## thermal ALD of Ru on Ru(0001) from Ru(EtCp)2, then N2H4, doses: 10 Pa for 2 s then 100 Pa for 10 s, with 5 s purges
a mean-field microkinetic model on optB88-vdW//rev-vdW-DF2 (worse than guessing on published processes) results
remark: this model missed its lab check; the model has no sink for the precursor's carbon, so any that stays limits growth; no growth of Ru, with solid C favoured; that may be false, as this functional puts deposition too far uphill
net growth per cycle of ruthenium at a deposition temperature of 100 °C: 0.00 atoms/nm²
net growth per cycle of ruthenium at a deposition temperature of 200 °C: 0.00 atoms/nm²